Compound	Space group	System	Method	Remark	Result
amorphous SiO2 with 2.1 OSiMe3 and 2.1 OH per nm²	-	surface C atom (bonded to 3 H, and to O of the adsorbate; 1.9 Å below the adsorbate-free surface's top heavy atom) beside reacted RuO4 (turned into CH3O4Ru (with CH3 from the slab, on Si)), coverage 0.69 per nm²	r2SCAN on r2SCAN+rVV10 geometries	one small patch, and a learned potential made the glass; the surface is metastable, as it has a lower form; other products may be lower	C Bader charge (ground state) 0.45 e; final-state Bader charge of C, including the core-hole charge -0.60 e
Al2O3(0001) (α phase, clean surface)	-	C atom (bonded to H and 2 C; one of 5 alike) of intact adsorbed benzene, coverage 0.73 per nm²	r2SCAN on r2SCAN+rVV10 geometries	-	C Bader charge (ground state) -0.12 e; final-state Bader charge of C, including the core-hole charge -1.22 e; Bader electron gain ΔN of the adsorbate in response to core ionization (overestimates the transferred charge) 0.14; CLS_max − CLS_min for C 1s over like atoms (initial state) 0.23 eV
(0001)-oriented hexagonal La2O3 with a hydroxylated surface carrying 10.0 OH sites per nm²	-	C atom (in C4H12HfN2; bonded to 3 H and N; one of 4 alike) of the adsorbed product of the step O-H* + O-Hf(NMe2)3* → (O)2Hf(NMe2)2* + HNMe2 (earlier: Hf(NMe2)4 binds at O-H and loses NMe2 as HNMe2), coverage 0.83 per nm²	r2SCAN on r2SCAN+rVV10 geometries	one of several forms of this termination; the surface is metastable, as it has a lower form; the product may have lower forms; a little less sure, as it converged slowly	final-state Bader charge of C, including the core-hole charge -0.73 e; Bader electron gain ΔN of the adsorbate in response to core ionization (overestimates the transferred charge) 0.14
amorphous Si3N4 with NH2 and NH surface densities of 4.3 and 4.3 nm⁻², respectively	-	C atom (in CO2; bonded to 2 O, and to N of the surface) of reacted CO2 (turned into CH2NO2 (with NH2 from the slab, on Si)), coverage 0.86 per nm²	r2SCAN on r2SCAN+rVV10 geometries	one small patch, and a learned potential made the glass; the surface is metastable, as it has a lower form; other products may be lower; less sure, as electrons probably drifted into a level that the hole pulls down	final-state Bader charge of C, including the core-hole charge 0.80 e; Bader electron gain ΔN of the adsorbate in response to core ionization (overestimates the transferred charge) 0.98
Ir(111) with a quarter monolayer of O adsorbed at fcc hollows in a (2×2) pattern	-	C atom (bonded to 3 H and N; C-N 1.35 Å; one of 2 alike) of intact adsorbed ZrCp(NMe2)3, coverage 0.98 per nm²	r2SCAN on r2SCAN+rVV10 geometries	-	C Bader charge (ground state) 0.50 e; final-state Bader charge of C, including the core-hole charge -0.66 e; Bader electron gain ΔN of the adsorbate in response to core ionization (overestimates the transferred charge) 0.71; CLS_max − CLS_min for C 1s over like atoms (initial state) 0.05 eV
clean a-InGaZnO4 slab	-	C atom (bonded to O and Co, and to O of the surface) of intact adsorbed CoCp(CO)2, coverage 0.86 per nm²	r2SCAN on r2SCAN+rVV10 geometries	one small patch, and a learned potential made the glass; a bond of the surface opens	C Bader charge (ground state) 1.35 e
bare CoSi2(111), ending in a Si-Co-Si trilayer	-	C atom (bonded to H, 2 C and Pt; one of 3 alike) of intact adsorbed Pt(MeCp)Me3, coverage 0.91 per nm²	r2SCAN on r2SCAN+rVV10 geometries	-	C Bader charge (ground state) -0.13 e; final-state Bader charge of C, including the core-hole charge -1.23 e; Bader electron gain ΔN of the adsorbate in response to core ionization (overestimates the transferred charge) 0.65; CLS_max − CLS_min for C 1s over like atoms (initial state) 0.23 eV
Si(100)-(2×1), with one OH and one H on each dimer, and every OH on the same side of the row	-	C atom (bonded to H, O and 2 C) of intact adsorbed AlMe2(OiPr), coverage 0.85 per nm²	r2SCAN on r2SCAN+rVV10 geometries	-	C Bader charge (ground state) 0.57 e; final-state Bader charge of C, including the core-hole charge -0.54 e; Bader electron gain ΔN of the adsorbate in response to core ionization (overestimates the transferred charge) 0.09
bare Mo(110)	-	C atom (bonded to 3 H and C; one of 3 alike) of intact adsorbed NEt3, coverage 0.89 per nm²	r2SCAN on r2SCAN+rVV10 geometries	-	C Bader charge (ground state) -0.01 e; CLS_max − CLS_min for C 1s over like atoms (initial state) 0.16 eV
pristine tungsten (110) substrate	-	C atom (in CH3; bonded to 3 H, and to 3 W of the surface) of the adsorbed product of the step AlMe3 → AlMe2* + Me*, coverage 0.88 per nm²	r2SCAN on r2SCAN+rVV10 geometries	the product may have lower forms	C Bader charge (ground state) -0.62 e; final-state Bader charge of C, including the core-hole charge -1.32 e; Bader electron gain ΔN of the adsorbate in response to core ionization (overestimates the transferred charge) 0.64
bare, unpassivated (10-10) AlN	-	C atom (bonded to O, and to Al of the surface) of intact adsorbed CO, coverage 1.08 per nm²	r2SCAN on r2SCAN+rVV10 geometries	-	C Bader charge (ground state) 0.94 e
gaseous tetracarbonylnickel (Ni(CO)4)	-	C atom (bonded to O and Ni; one of 4 alike), isolated molecule	r2SCAN on r2SCAN+rVV10 geometries	-	C Bader charge (ground state) 1.02 e; final-state Bader charge of C, including the core-hole charge 0.53 e
O/TiN(111) (1 ML in bulk-continuation N sites, 1/3 of the O present as OH)	-	C atom (in C5H9N2, which has no bond to the surface; bonded to H, C and N; one of 2 alike) of reacted 1,3-dimethylimidazol-2-ylidene (turned into C5H9N2 (with H from the slab, with no bond to the surface)), coverage 1.08 per nm²	r2SCAN on r2SCAN+rVV10 geometries	an idealized termination; other products may be lower; the hole is probably overscreened in this small cell; a charge-transfer final state, so the main line may lie higher	final-state Bader charge of C, including the core-hole charge -0.80 e; Bader electron gain ΔN of the adsorbate in response to core ionization (overestimates the transferred charge) 0.93
bare, unpassivated (110) NiAl	-	C atom (bonded to 2 O, and to Ni of the surface) of intact adsorbed CO2, coverage 1.08 per nm²	r2SCAN on r2SCAN+rVV10 geometries	at best metastable, as a reacted form is lower	C Bader charge (ground state) 1.22 e; final-state Bader charge of C, including the core-hole charge 0.24 e; Bader electron gain ΔN of the adsorbate in response to core ionization (overestimates the transferred charge) 0.96
Ru(0001) slab with an ordered (2×2) overlayer of O adatoms in threefold hcp positions (¼ monolayer)	-	C atom (bonded to 3 H and N; C-N 1.45 Å; one of 2 alike) of intact adsorbed SiMe2(NMe2)2, coverage 0.99 per nm²	r2SCAN on r2SCAN+rVV10 geometries	-	C Bader charge (ground state) 0.41 e
bare m-ZrO2(-111) surface	-	C atom (in C2H3O2; bonded to 3 H and C) of reacted acetic acid (split into C2H3O2 (on Zr) and H (on O)), coverage 0.75 per nm²	r2SCAN on r2SCAN+rVV10 geometries	other products may be lower	C Bader charge (ground state) -0.02 e; final-state Bader charge of C, including the core-hole charge -1.12 e; Bader electron gain ΔN of the adsorbate in response to core ionization (overestimates the transferred charge) 0.14
4H-SiC	No. 186	Zr incorporated on the Si sublattice, 4H polytype, charge 0, on the Si site with 4 C at 1.88 to 1.89 Å	r2SCAN	-	average net Bader charge of 4 carbon atoms at a distance of 2.1 Å from the defect centre -2.58 e; Q_C (Bader, single atom at r = 3.0 Å from the defect centre) -2.71 e; average net Bader charge of 9 silicon atoms at a distance of 3.1 Å from the defect centre 2.75 e; Q_Si (Bader, single atom at r = 3.2 Å from the defect centre) 2.73 e; average net Bader charge of 2 carbon atoms at a distance of 3.6 Å from the defect centre -2.73 e; Q_Si (Bader, single atom at r = 4.9 Å from the defect centre) 2.72 e
anatase TiO2(001) hydroxylated to 4.7 terminal OH groups/nm²	-	C atom (in C9H21O6Ti; bonded to 3 H and C; one of 6 alike) of the adsorbed product of the step O-Ti(OiPr)3* + O3 → O-Ti(OiPr)2(OCMe2-OOOH)* (earlier: Ti(OiPr)4 binds at O-H and loses OiPr as iPrOH), coverage 0.78 per nm²	r2SCAN on r2SCAN+rVV10 geometries	the real surface's full reconstruction is left out; the product may have lower forms	C Bader charge (ground state) 0.03 e; final-state Bader charge of C, including the core-hole charge -1.09 e; Bader electron gain ΔN of the adsorbate in response to core ionization (overestimates the transferred charge) 0.14; CLS_max − CLS_min for C 1s over like atoms (initial state) 0.56 eV
bare, unpassivated (110) RuAl	-	C atom (bonded to N and 2 C; C-N 1.37 Å, C-C 1.41 to 1.45 Å) of intact adsorbed benzotriazole, coverage 1.00 per nm²	r2SCAN on r2SCAN+rVV10 geometries	-	C Bader charge (ground state) 0.35 e; final-state Bader charge of C, including the core-hole charge -0.87 e; Bader electron gain ΔN of the adsorbate in response to core ionization (overestimates the transferred charge) 0.85
hydroxylated monoclinic HfO2(-111) surface (2.3 terminal OH/nm², 2.3 bridging OH/nm²)	-	C atom (bonded to 3 H and C; one of 2 alike) of intact adsorbed Hf(MeCp)2Me(OMe), coverage 0.76 per nm²	r2SCAN on r2SCAN+rVV10 geometries	-	C Bader charge (ground state) 0.02 e; final-state Bader charge of C, including the core-hole charge -1.14 e; Bader electron gain ΔN of the adsorbate in response to core ionization (overestimates the transferred charge) 0.09; CLS_max − CLS_min for C 1s over like atoms (initial state) 0.13 eV
pristine copper (111) substrate	-	C atom (bonded to 3 H and N; one of 6 alike) of intact adsorbed HfCp(NMe2)3, coverage 0.67 per nm²	r2SCAN on r2SCAN+rVV10 geometries	-	C Bader charge (ground state) 0.28 e; final-state Bader charge of C, including the core-hole charge -0.79 e; Bader electron gain ΔN of the adsorbate in response to core ionization (overestimates the transferred charge) 0.48
clean β-Ga2O3(010) slab	-	C atom (in C2H6N; bonded to 3 H and N; one of 2 alike) of the adsorbed product of the step SiMe3(NMe2) → SiMe3* + NMe2*, coverage 0.73 per nm²	r2SCAN on r2SCAN+rVV10 geometries	the surface is metastable, as it has a lower form; the product may have lower forms	C Bader charge (ground state) 0.37 e; final-state Bader charge of C, including the core-hole charge -0.80 e; Bader electron gain ΔN of the adsorbate in response to core ionization (overestimates the transferred charge) 0.21; CLS_max − CLS_min for C 1s over like atoms (initial state) 0.13 eV
gaseous pyrrolidine	-	C atom (bonded to 2 H, N and C; one of 2 alike), isolated molecule	r2SCAN on r2SCAN+rVV10 geometries	-	C Bader charge (ground state) 0.37 e; final-state Bader charge of C, including the core-hole charge -0.75 e
gaseous triisopropoxooxovanadium (VO(OiPr)3)	-	C atom (bonded to H, O and 2 C; one of 3 alike), isolated molecule	r2SCAN on r2SCAN+rVV10 geometries	-	C Bader charge (ground state) 0.55 e; final-state Bader charge of C, including the core-hole charge -0.55 e
gaseous ethylbenzene (PhEt)	-	C atom (bonded to 2 H and 2 C), isolated molecule	r2SCAN on r2SCAN+rVV10 geometries	-	C Bader charge (ground state) 0.11 e; final-state Bader charge of C, including the core-hole charge -1.07 e
gaseous 1-dimethylamino-2-methyl-2-propanol (Hdmamp)	-	C atom (bonded to 2 H, N and C), isolated molecule	r2SCAN on r2SCAN+rVV10 geometries	-	C Bader charge (ground state) 0.33 e; final-state Bader charge of C, including the core-hole charge -0.74 e
PtAl2	No. 225	interstitial C atom, most stable site, C next to 1 Pt and 4 Al, host Pt displaced off the lattice sites	r2SCAN	-	Bader charge on C -2.29 e; V_Bader(C) 17.4 Å3